gallium on the aluminum site near the Al₂O₃/Al₀.₂₅Ga₀.₇₅N(0001) interface, 1.7 Å into amorphous Al₂O₃ from interface 1 (Ga face, (0001), of Al₀.₂₅Ga₀.₇₅N), site bonded to 5 O by HISS (remark: one site in one model; the same calculation in HSE06 missed its lab check) -> effective correlation energy U for defect charge q = -1 -1.18 eV
P-site vacancy close to the Al₂O₃/InP(001) interface (In-terminated substrate), 4.9 Å into the InP from interface 2, the lower cation-terminated (001) face of InP against Al2O3, at a site bonded to 4 In by hybrid DFT (HSE06) (remark: one site in one model; this method missed its lab check) -> effective correlation energy U for defect charge q = +2 -0.36 eV, effective correlation energy U for defect charge q = +1 1.02 eV, effective correlation energy U for defect charge q = 0 -0.18 eV
O_i near the Al₂O₃/4H-SiC(0001) interface, 0.4 Å into the amorphous Al2O3 from interface 2, the C face, (000-1), of 4H-SiC against Al2O3, bonded to 3 Si at charge +2, bonded to 2 Al + 1 C at charge -2 by hybrid DFT (HSE06) (remark: one site in one model; includes a wider rearrangement of the stack; the defect moves or rebonds away from this site; its depth differs with its charge; this method missed its lab check) -> effective correlation energy U for defect charge q = +1 -0.66 eV
N on O's site near the interface of amorphous Al2O3 on amorphous In3GaZn2O8, 6.9 Å into the amorphous In3GaZn2O8 from interface 1, at a site bonded to 1 Ga + 1 In + 2 Zn by hybrid DFT (HSE06) (remark: one site in one model; includes a wider rearrangement of the stack; not converged with the cell's size; this method missed its lab check) -> effective correlation energy U for defect charge q = +2 0.09 eV, effective correlation energy U for defect charge q = +1 0.22 eV, effective correlation energy U for defect charge q = 0 -1.14 eV
near-interfacial N_i defect in a SiO₂/Si₃N₄ stack, d = 5.9 Å from interface 1 into a-Si₃N₄, bonding: 3 Si (q = +1), 3 Si (q = -1) by DFT (r2SCAN) (remark: one site in one model; the defect moves or rebonds away from this site; the same calculation in HSE06 missed its lab check) -> effective correlation energy U for defect charge q = 0 0.94 eV
interstitial hydrogen near the Si₃N₄/Si(111) heterointerface, on the a-Si₃N₄ side, 0.6 Å from interface 1, bonds: 1 N at charge +1, 1 Si at charge -1 by TASK (remark: one site in one model; its rebonding leaves an atom further out short of a bond; its depth differs with its charge; the same calculation in HSE06 missed its lab check) -> effective correlation energy U for defect charge q = 0 -3.35 eV
C interstitial near the amorphous Al₂O₃/amorphous InGaZn₄O₇ interface, in Al₂O₃ (amorphous), d = 2.0 Å from interface 2, bonded neighbours 1 Al + 2 O and 2 Al + 1 O in charge states +2 and 0, respectively by hybrid DFT (HSE06) (remark: one site in one model; includes a wider rearrangement of the stack; not converged with the cell's size; this method missed its lab check) -> effective correlation energy U for defect charge q = +1 -1.57 eV
an O vacancy near the interface of GeO2 on Ge(110), 0.6 Å into the amorphous GeO2 from interface 1, at a site bonded to 2 Ge by HISS (remark: one site in one model; the same calculation in HSE06 missed its lab check) -> effective correlation energy U for defect charge q = +1 -0.23 eV
interstitial H near the interface of amorphous Al2O3 on bixbyite In2O3(001), 0.6 Å into the amorphous Al2O3 from interface 2, bonded to 1 O at charge +1, bonded to 2 Al at charge -1 by HISS (remark: one site in one model; its depth differs with its charge; the same calculation in HSE06 missed its lab check) -> effective correlation energy U for defect charge q = 0 -3.68 eV
H interstitial defect near the Al₂SiO₅–GaN(0001) interface, N-face (0001̄) GaN/Al₂SiO₅ interface 2, 5.1 Å on the GaN side, bonded to 1 N in charge state +1, to 3 Ga in charge state -1 by TASK (remark: one site in one model; the same calculation in HSE06 missed its lab check) -> effective correlation energy U for defect charge q = 0 -2.59 eV
O vacancy near the interface of a-Al₂O₃ on ML MoS₂, 2.6 Å from interface 2 in a-Al₂O₃, coordinated by 3 Al by HSE06+D3(BJ) (remark: one site in one model; a nearby site is lower; a lower state of another sort isn't counted; not converged with the cell's size; a lower structure may be missing; this method missed its lab check) -> effective correlation energy U for defect charge q = +1 0.31 eV
interstitial O near SiO₂ on the (0001)/(000-1) faces of 4H-SiC, model 3, 0.7 Å into the amorphous SiO2 from interface 1, the Si face, (0001), of 4H-SiC against SiO2, bonded to 1 C + 1 Si at charge +2, bonded to 2 Si at charge -2 by DFT (r2SCAN) (remark: one site in one model; the same calculation in HSE06 missed its lab check) -> effective correlation energy U for defect charge q = +1 -0.15 eV